First-principles data

When LiCuS in P63/mmc (+3% biaxial strain in the (0001) plane, other dimensions held) is calculated with PBE+D3, the hole mass (harmonic mean over directions) is 0.265 m_e, the energy relative to the unstrained cell is 20.16 meV/atom and the mean in-plane stress, positive in tension is 6.839 GPa.

When Sc2Sb2S3Te3 in Cm is calculated with DFT-LDA, the hole mass (harmonic mean over directions) is 0.384 m_e.

When HfPtS2Se2 in P3m1, trigonal (ε_[1-100] = +2%, uniaxial) is calculated with GLLB-SC, the hole mass (harmonic mean over directions) is 1.263 m_e.

We ran DFT (PBEsol) on a 2D sheet of stannous sulfide (SnS) and found that its hole mass (harmonic mean over directions) is 0.157 m_e.

When GaB2N2P in Cm, monoclinic is calculated with r2SCAN meta-GGA (remark: doubtful), the hole mass (harmonic mean over directions) is 0.474 m_e.

When SnSi5Ge6 in Pm, monoclinic (ε_[100] = +0.8%, uniaxial) is calculated with DFT-LDA (remark: doubtful: the gap is so narrow that the bands may be inverted), the hole mass (harmonic mean over directions) is 0.121 m_e.

When CsCu2I3 in Cmcm (+1.5% biaxial strain in the (010) plane) is calculated with r2SCAN meta-GGA, the hole mass (harmonic mean over directions) is 1.611 m_e.

When NaLaHf2O6 in I-42m, tetragonal (under biaxial strain of -2% in the (110) plane) is calculated with DFT (PBE), the hole mass (harmonic mean over directions) is 1.158 m_e, the energy relative to the unstrained cell is 13.25 meV/atom and the mean in-plane stress, positive in tension is -7.894 GPa.

When zirconium oxide sulfide (ZrOS) in F-43m, cubic is calculated with TASK, the hole mass (harmonic mean over directions) is 0.530 m_e.

We ran DFT-LDA on zirconium orthogermanate (ZrGeO4) in Cmmm, orthorhombic and found that its hole mass (harmonic mean over directions) is 1.727 m_e.

When α-beryllium dichloride in Ibam, orthorhombic (ε_[001] = +1.5%, uniaxial) is calculated with r2SCAN+D3(BJ), the hole mass (harmonic mean over directions) is 2.748 m_e, the energy relative to the unstrained cell is 0.936 meV/atom and the uniaxial stress, positive in tension is 1.125 GPa.

We ran PBE+D3(BJ) on InGa2AlSe4 in P3m1, trigonal (+2% (0001) biaxial strain, out-of-plane dimension fixed) and found that its hole mass (harmonic mean over directions) is 0.223 m_e, its energy relative to the unstrained cell is 6.296 meV/atom and its mean in-plane stress, positive in tension is 1.965 GPa.

We ran vdW-DF-cx on CaMgGe in F-43m, cubic and found that its hole mass (harmonic mean over directions) is 1.024 m_e, its shear modulus (Hill average) is 28.45 GPa, its Young's modulus (Hill average) is 69.54 GPa, its elastic constant C11 is 95.69 GPa and its elastic constant C12 is 14.70 GPa.

When cubic perovskite CaSnO3 in Pm-3m (at 1.5 GPa) is calculated with DFT (PBEsol) (remark: doubtful), the hole mass (harmonic mean over directions) is 0.991 m_e.

We ran DFT (PBEsol) on Al5Ga2N7 in R3m and found that its hole mass (harmonic mean over directions) is 0.672 m_e.

When YAl3N4 in Pm-3m is calculated with rSCAN, the hole mass (harmonic mean over directions) is 0.424 m_e.